Calculated properties

Within r²SCAN, Hf2AuSb3 (space group P-4m2) is found to have a width of the photon-energy interval showing hyperbolic behaviour of 0.00 eV, a chroma √(a*² + b*²) of 9, a CIE L* of 73, an a* value of 8, a b* of 4 and a smallest eigenvalue of the plasma frequency tensor of 2.39 eV.
Zn3Al2SeS5 (space group R3) was studied in BSE on r2SCAN, where its S K-edge linear dichroism equals 0.09 Mb and its BSE depth of the lowest-energy S K-edge XAS peak below the CBM equals 0.1 eV.
Within r²SCAN, MgBeTe2 (space group #122) is found to have an ε∞ (r2SCAN) of 5.96.
Within r2SCAN+rVV10, AgHg2AlSe4 (space group #121) is found to have a shear modulus of 14 GPa and a Young's modulus of elasticity of 39 GPa.